Computed values

LiGaSn2O6 (Pnn2) by r2SCAN+rVV10 => net magnetization 0.00 μB/atom
Ge2B2O5 (C2/c) by DFT-HSE06 => net magnetization 0.00 μB/atom
PbAl2O4 (No. 33) by DFT-r2SCAN => net magnetization 0.00 μB/atom
W7S22 (No. 1) by r2SCAN+rVV10 => net magnetization 0.00 μB/atom